First-principles data

Formula, Symmetry, Case, Method, Remark, Surface energy [J/m2]
Co5Cu, P-6m2, "(11-20) surface, 3.7 Å film", HSE06, doubtful: it includes the strain energy of another functional's geometry, 1.6